Computed values

Compound  Case  Theory  Remark  Result
thermal ALD of NiSi on Ni/Si-terminated NiSi(111) from Ni(iPr-dad)2, then SiH4, then H2  doses: 10 Pa for 2 s then 100 Pa for 10 s then 100 Pa for 10 s, with 5 s purges, iPr-dad: 1,4-diisopropyl-1,4-diazabutadiene  a mean-field microkinetic model on r²SCAN+rVV10//rev-vdW-DF2 (worse than guessing on published processes)  this model missed its lab check; growth from the precursor alone may be false; the model has no sink for the precursor's carbon, so any that stays limits growth; no growth of NiSi, with solid Si3N4 favoured; that may be false, as this functional puts deposition too far uphill; not yet steady  net Ni growth per cycle (100 °C) 0.00 atoms/nm²; net Si growth per cycle (100 °C) 0.00 atoms/nm²
thermal ALD of Ni2Si on Ni-terminated δ-Ni2Si(100) (axes b < a < c) from NiCp2, then SiCl4, then H2  doses: 10 Pa for 2 s then 100 Pa for 10 s then 100 Pa for 10 s, with 5 s purges  a mean-field microkinetic model on optB88-vdW//rev-vdW-DF2 (worse than guessing on published processes)  this model missed its lab check; the model has no sink for the precursor's carbon, so any that stays limits growth; self-limited growth; the amount may depend on the film's assumed reach  net Ni growth per cycle (200 °C) 1.5 atoms/nm²; net Si growth per cycle (200 °C) 0.75 atoms/nm²; net Ni growth per cycle (300 °C) 2.5 atoms/nm²; net Si growth per cycle (300 °C) 1.2 atoms/nm²
thermal ALD of NiSi2 on Si-terminated NiSi2(111) from NiCp(NO), then SiH4  doses: 10 Pa for 2 s then 100 Pa for 10 s, with 5 s purges  a mean-field microkinetic model on optB88-vdW//rev-vdW-DF2 (worse than guessing on published processes)  this model missed its lab check; growth from the precursor alone may be false; the model has no sink for the precursor's carbon, so any that stays limits growth; saturation is unsure, as dense layers rebuild the surface; no growth of NiSi2, with solid Si3N4 favoured; that may be false, as this functional puts deposition too far uphill  net Ni growth per cycle (100 °C) 0.00 atoms/nm²; net Si growth per cycle (100 °C) 0.00 atoms/nm²; net Ni growth per cycle (200 °C) 0.00 atoms/nm²; net Si growth per cycle (200 °C) 0.00 atoms/nm²